| crystal | symmetry | case | method | result |
|---|---|---|---|---|
| Pb16O15S | P1 | no spin | HSE06+D3 | theoretical density 9.46 g/cm³ |
| Cs2SeS | Imm2 | - | DFT (r2SCAN) | rigidity modulus 3 GPa; Young's modulus E 9 GPa |
| AgCoF6 | P-1 | - | r2SCAN+U | net magnetization 0.0 μB/atom |
| Sr3Al2As4 | C2/c | - | DFT (r2SCAN) | shallow-donor binding energy in the hydrogenic effective-mass approximation 55.5 meV; effective donor Bohr radius a_D 8.5 Å; ε_static (point-charge screening) 15.4 |
| (041)-oriented In5Sn6 surface | C2/m | - | RPBE | electron work function 3.8 eV |
| Ni20AlB14 | Fm-3m | (100) surface, no spin | DFT (r2SCAN) | E_surf 1.9 J/m^2 |
| MnNi3Ga | Amm2 | elements: metals | DFT (r2SCAN) | formation energy of the most stable exchange antisite pair 0.07 eV |
| zinc metavanadate | P-1 | - | r2SCAN+U | crystal elongation from the Wulff construction 1.142; flatness of the equilibrium crystal shape 1.44; proportion of the equilibrium particle surface occupied by the dominant facet type 23 %; Wulff-shape surface energy Σγ_hkl A_hkl/ΣA_hkl 0.56 J/m^2; E_f of a 5 nm nanoparticle -2.147 eV atom⁻¹; sphericity of the equilibrium crystal shape 0.90 |